DFT results

When Sr2PtAu3Sn4 (P-4m2) is calculated with r2SCAN, the first-neighbor distance r(Au–Sn) is 2.69 angstrom, the first-neighbor distance r(Pt–Sn) is 2.71 angstrom and the first-neighbor distance r(Sr–Pt) is 3.54 angstrom.
When ZnAu2SiTe4 (I-42m) is calculated with r2SCAN+rVV10, the first-neighbor distance r(Si–Te) is 2.56 angstrom, the first-neighbor distance r(Zn–Te) is 2.68 angstrom and the first-neighbor distance r(Au–Te) is 2.70 angstrom.
When CaPt6Al12 (R-3m) is calculated with r2SCAN, the first-neighbor distance r(Pt–Al) is 2.51 angstrom and the first-neighbor distance r(Ca–Al) is 3.19 angstrom.
We ran r2SCAN on monoclinic HfTaN (C2/m, monoclinic) and found that its first-neighbor distance r(Ta–N) is 2.19 angstrom and its first-neighbor distance r(Hf–N) is 2.24 angstrom.